{"formula": "anatase hafnium(IV) oxide", "xc": "HSE06", "net magnetic moment μ [μB/atom]": 0.00}
{"formula": "trigonal Nb4Al4Si4C11", "sg": "P3m1", "xc": "r2SCAN", "E_f [eV atom⁻¹]": -0.34}
{"formula": "hexagonal Re5CN2", "sg": "P-6m2", "xc": "r2SCAN", "calculated bandgap energy [eV]": 0.00}
{"formula": "monoclinic PdPtAs4", "sg": "P21/c", "xc": "r²SCAN+rVV10", "compression modulus [GPa]": 143}
{"formula": "orthorhombic BeIn2O4", "sg": "Pnma", "xc": "HSE06", "calculated bandgap energy [eV]": 3.57}
{"formula": "cubic magnesium fluorozirconate", "xc": "HSEsol", "volume [Å³/atom]": 15.6}
{"formula": "tetragonal CuHgBeGaTe4 (103)", "sg": "I-4", "xc": "r²SCAN+rVV10", "surface formation energy [J/m^2]": 0.52}
{"formula": "tetragonal Ti2Os4SnGe (113)", "sg": "P4/mmm", "xc": "r2SCAN", "work function Φ [eV]": 4.29}
{"formula": "Heusler Ni2MnSn (110)", "xc": "RPBE", "E_ads(C) from RPBE [eV]": 2.04, "E_ads(O) from RPBE [eV]": 0.05, "RPBE adsorption energy of C relative to that of O [eV]": 1.99}
{"formula": "Hf5NbC6", "sg": "P3112", "xc": "r2SCAN", "shear modulus μ [GPa]": 206, "modulus of elasticity [GPa]": 488}
{"formula": "monoclinic Ti10O19 (20-1)", "sg": "C2/m", "xc": "r2SCAN", "work function Φ [eV]": 4.25}
{"formula": "trigonal Tl2Sc2Hf2N3", "sg": "P-3m1", "case": "spin-unpolarized", "xc": "r2SCAN", "E_f [eV atom⁻¹]": -1.31}